Simulation summary

Q: What does PBEsol give for Y3ScGa4O12 (Pm)?
A: The compression modulus is 194 GPa.

Task: estimate the MACE-MPA-0 (machine-learned potential) result for Tl2Ga2S3Se (R3m) (remark: doubtful: it includes the strain energy of another functional's geometry).
Answer: E_f -0.32 eV atom⁻¹

Q: What does PBEsol give for CsInI₃ (No. 148) (-0.75% isotropic strain within the (0001) plane)?
A: The E_strain is 0.457 meV per atom and the average in-plane stress (tensile positive) is -0.198 GPa.

Q: What does WC give for Zn2SnGeN4 (Pmn21)?
A: The harmonic mean of the directional hole effective masses is 0.329 m0.

Task: estimate the PET-OMat-S (machine-learned potential) result for AgCu₂PTe₄ (No. 39).
Answer: transverse sound velocity v_t of the polycrystalline aggregate 1.542 km/s and Debye temperature Θ_D from the average sound velocity 171.2 K

Task: estimate the LDA result for ordered Sn₂CTe₀.₅Se₀.₅ (No. 187) (under 6 GPa) (remark: doubtful).
Answer: density of states within about 0.2 eV of the Fermi energy 0.379 states/eV per atom

Task: estimate the HSE06@PBE result for ordered Pb₂Bi₂Se₂.₅Te₂.₅ (No. 6) (+2.4% isotropic strain within the (001) plane).
Answer: computed min. direct gap 0.887 eV

Task: estimate the PET-OMat-S (machine-learned potential) result for Ir₃Ni₂ (No. 166).
Answer: compression modulus 272 GPa